formula, symmetry, system, experimental value, theory, remark, result
HfNbSi2CGe3, Cm, -, -, r²SCAN, -, ⟨d⟩ from the Nb site to its 2 NNs 2.180 Å
Ta4MoPd, P4/mmm, -, -, MACE-MPA-0 (machine-learned potential), without LO-TO splitting, highest Γ-point phonon frequency 195 cm-1
TiO, P-62m, +4.5% biaxial strain in the (0001) plane, -, GFN1-xTB (tight binding), -, wavenumber of the lowest-lying optical phonon at the Brillouin zone centre (negative if imaginary) 58.30 cm-1
intermetallic RuIr3, Pm-3m, -, -, HSE12, -, electronic density of states near the Fermi level (within about 0.2 eV) 0.554 states/eV per atom; Fermi velocity averaged over the Fermi surface 8.418 10⁵ m/s
stannite-type Cu2CdGeTe4, -, at 2 GPa, -, DFT-LDA, -, wavenumber of the lowest-lying optical phonon at the Brillouin zone centre (negative if imaginary) 40.80 cm-1
ScLa2Y, I-4m2, -, -, r²SCAN, -, Fermi velocity averaged over the Fermi surface 2.491 10⁵ m/s; polarization-averaged intraband plasma energy 3.293 eV; Drude ħω_p (ab-plane component) 3.452 eV; c-axis unscreened plasma energy 2.949 eV; orientationally averaged ρλ figure of merit 13.53 10⁻¹⁶ Ω m²; ab-plane ρ × λ 12.20 10⁻¹⁶ Ω m²
Zn2Ge2P2SbAs, P1, "+2.4% biaxial strain in the (001) plane, other dimensions held", -, MACE-MPA-0+D3(BJ) (machine-learned potential), -, wavenumber of the lowest-lying optical phonon at the Brillouin zone centre (negative if imaginary) 69.28 cm-1
intermetallic ScAgZnAl, F-43m, -, -, HSE, -, volume 17.2 Å³ per atom
TiNbRu3Ga, Amm2, -, -, GGA-PBEsol, -, volume 14.3 Å³ per atom
beryllium mercury zinc sulfide (Be2Hg2ZnS5), I-4m2, -, -, r²SCAN, -, calculated E_g^dir 1.425 eV
Mg2PbSiP4, I-4, -, -, MACE-MPA-0 (machine-learned potential), -, compression modulus 63 GPa
elemental selenium, Cmme, -, "Se (trigonal, P3121): highest zone-centre phonon 237 cm⁻¹ (A1 Raman)", HSE06+D3, without LO-TO splitting, highest Γ-point phonon frequency 410 cm-1
intermetallic Ni2AgZn, P4/mmm, at 6 GPa, -, r2SCAN+rVV10, -, volume 12.1 Å³ per atom
BeZnS2, Pmn21, -, -, GLLB-SC, -, electron effective mass 0.41 m0
Y3GeS2, P-3m1, -, -, PET-OMAD-S (machine-learned potential), -, volume 21.8 Å³ per atom
cesium lanthanum thallium iodide (CsLaTl2I6), R3, -, -, r²SCAN, without LO-TO splitting, highest Γ-point phonon frequency 126 cm-1
zirconium platinum gallium antimonide (Zr2Pt2GaSb), I-42d, -, -, DD-PBE0, -, calculated band gap E_g 1.31 eV
CaMgAu2Al, F222, -, -, MS1, -, electronic density of states near the Fermi level (within about 0.4 eV) 0.452 states/eV per atom
intermetallic LaPd4Zn, Cmmm, -, -, HSE, -, compression modulus 121 GPa
InB4PSbAs3, P1, -, -, GGA-PBEsol, -, Vickers hardness H_V from an empirical formula 12.73 GPa; polycrystalline longitudinal sound velocity 6.351 km/s; polycrystalline transverse sound velocity 3.904 km/s; θ_D^el 508.2 K
Ba2N2F, C2/c, -, -, GGA-PBEsol, -, electronic density of states near the Fermi level (within about 0.2 eV) 0.382 states/eV per atom
indium gallium phosphide (InGa4P5), R3m, -, -, GGA-PBEsol, -, calculated band gap E_g 1.10 eV
NiAgC4N4, Cmcm, -, -, r2SCAN+rVV10, doubtful, directionally averaged hole effective mass (harmonic mean) 2.691 m0
lithia, P4_2/mnm, -2.4% biaxial strain in the (110) plane, -, r²SCAN, -, energy difference ΔE with respect to the unstrained lattice 7.456 meV atom⁻¹; mean in-plane normal stress in the tension-positive convention -5.609 GPa